Calculated properties

Crystal  Symmetry  Case  Theory  Remark  Result
Sn-substituted Pca2₁ ZrO2, 18.8% of cation sites  -  zero stress, single Zr26Sn6O64 SQS cell, homogeneous polarization switching with polar and spacer layers interchanged  r²SCAN+rVV10  -  volume per cation site (at the transition state) 35.95 Å³; calculated band gap (at the transition state) 4.5 eV
surface obtained by adsorbing 9.3 HCl per nm² on the bare (111) face of bixbyite-structured Y2O3  -  lateral cell area of 1.94 nm²  r²SCAN+rVV10  a rebuilt layer, which a real surface needn't reach; from a provisional projection  mean ICOHP of the intact back bonds to O before the modification (lifted surface Y bonded to 5 Cl of the added atoms) -4.23 eV; mean ICOHP of the intact back bonds to O after the modification (lifted surface Y bonded to 5 Cl of the added atoms) -2.91 eV
GeSi3  P-4m2  Bi substituting for Si (BiSi), at the 2g position of the ordered alloy, a site surrounded by 2 Si and 2 Ge atoms at 2.38 Å on average, with chemical potentials set to their elemental values  HSE  not checked against measurements  formation energy with Fermi level in mid gap 1.24 eV; most stable charge with Fermi level in mid gap 1 e; formation energy with Fermi level at valence band top (charge +1) 0.78 eV; formation energy with Fermi level at valence band top (charge 0) 1.60 eV
aqueous cleavage of the Si-O bond of Si(OH)2-O in the ring Si(OH)2O(SiH2O) (a cluster model of strained SiO2) by HF with H3O⁺  -  extra explicit H2O: 3, etchant: 1 mol/L, preassociated, mechanism: associative  PBE0-D3(BJ)/SMD//B3LYP-D4  this method missed its lab check; in ωB97M-V/SMD it lies below a neighboring minimum, so is no barrier from that side  Gibbs energy of the second transition state relative to the separated reactants (Si-O breaks and H transfer, 25 °C) -18.5 kJ/mol
isolated AlN(110) slab of 10 cation planes built from the B1 (Fm-3m) phase  -  without adsorbed species  one-shot HSE06 on r²SCAN+rVV10 orbitals and geometries  not checked against measurements; the k-mesh can miss a band edge  ionisation energy (mean of both faces) 5.38 eV; electron affinity (mean of both faces) 2.96 eV; calculated band gap (counting any surface states) 2.4 eV
SiO2/4H-SiC(11-20) interface  -  O atom (bonded to 2 Si at 1.65 Å with an angle of 123°; 0.6 Å into the amorphous SiO2 from the interface) in a stack  PBEsol ΔSCF on HSE06 geometries  atoms' shifts narrowly missed their lab check; one small model of the interface  core-level O 1s binding-energy shift (relative to the mean line inside the amorphous SiO2) -0.80 eV; initial-state part of the O 1s shift (relative to the mean line inside the amorphous SiO2) 0.09 eV; final-state (screening) part of the O 1s shift (relative to the mean line inside the amorphous SiO2) -0.89 eV
wurtzite GaN doped with 16.7% Lu on the cation sites  -  fully relaxed, one Ga40Lu8N48 SQS, lowest unconstrained polarization switching pathway found for 48 f.u.  r²SCAN+rVV10  not checked against measurements  switching barrier 99.6 meV per formula unit
C–C bond cleavage (C2* → 2 C*) on the Al-terminated (110) surface of Al3Ta  -  -  rev-vdW-DF2  not checked against measurements  reaction energy (each species adsorbed separately) 1.18 eV
graphene-supported Co_3 cluster  -  most stable cluster geometry obtained, surface reaction not included  GGA-PBEsol  the same calculation in r2SCAN+rVV10 missed its lab check  binding energy per atom against isolated adatoms (positive if bound) 1.14 eV; energy to detach one atom as an isolated adatom 2.13 eV; energy per atom relative to the bulk metal 2.91 eV; binding energy per atom against free atoms (positive if bound) 2.91 eV
one Mg atom on free-standing monolayer 1T-SnS2 with one S vacancy in the upper face  -  at the transition state for passing through  r²SCAN+rVV10  -  deformation energy of the sheet 1.92 eV
HfNCl2* → HfNCl* + Cl* on Hf/N-terminated HfN(100)  -  -  harmonic transition-state theory on optB88-vdW//rev-vdW-DF2  the same calculation in rev-vdW-DF2 missed its lab check on barriers; the program warned about an electronic state  log10 of the forward rate constant in s⁻¹ (200 °C) 3.0; log10 of the forward rate constant in s⁻¹ (300 °C) 4.8; log10 of the forward rate constant in s⁻¹ (400 °C) 6.0; log10 of the backward rate constant in s⁻¹ (300 °C, per site at unit coverages) 7.3
clean Cu(111)  -  reaction HfCp2Cl2 → Hf(C5H5)2Cl* + Cl* (HfCp2Cl2 = dichlorobis(cyclopentadienyl)hafnium) at a full inhibitor layer of aniline (bound by aniline → C6H6N* + ½ H2; 5.4 per nm²), less one molecule per cell,, lateral cell area: 1.48 nm²  r²SCAN+rVV10  not checked against measurements; a surface atom is drawn up, over an unknown barrier; from a constrained structure, not a true saddle  transition-state energy (relative to the separated reactants) 2.13 eV; activation barrier (from the adsorbed state) 2.79 eV; shift of the transition-state energy by the inhibitor (inhibited less uninhibited surface, each at its best site) 2.84 eV
reaction Ti(N(CH3)2)3(Cp)* → Ti(N(CH3)2)3* + (Cp)* on Si-terminated C54-TiSi2(111)  -  -  optB88-vdW//rev-vdW-DF2  this method puts whole depositions too far uphill; the surface itself rearranges  reaction energy (each species adsorbed separately) -0.25 eV
elemental silicon-I  -  In–vacancy pair (VSi–InSi), lowest-energy configuration for each charge state  r²SCAN  -  lowest principal value of the elastic dipole (positive if it expands the crystal) (charge 0) -16.5 eV; middle principal value of the elastic dipole (positive if it expands the crystal) (charge 0) -5.0 eV; highest principal value of the elastic dipole (positive if it expands the crystal) (charge 0) 0.7 eV
NH2/NH-terminated amorphous Si3N4 (4.3 NH2/nm², 4.3 NH/nm²)  -  reaction [C4H7O2]* + HfCl4 → Cl* + [C4H7O2]HfCl3 at a full inhibitor layer of butanoic acid (bound by nPrCOOH + NH2* → C4H7O2* + NH3; 4.3 per nm²), less one molecule per cell,, lateral cell area: 1.16 nm²  ωB97M-V//r²SCAN+rVV10  not checked against measurements; an unconfirmed saddle; its edge-sharing tetrahedra may be unusually reactive; one patch of a glass that a learned potential made; the slab has a lower form  transition-state energy (relative to the separated reactants) 0.31 eV; activation barrier (from the adsorbed state) 1.97 eV
gaseous Ru(CO)(PMe3)  -  name: carbonyl(trimethylphosphine)ruthenium  ωB97X-D3(BJ)  a ground state's spin is unsure  Ru-C distance (center to ligand) 1.763 Å; Ru-P distance 2.153 Å; C-Ru-P angle 85 degrees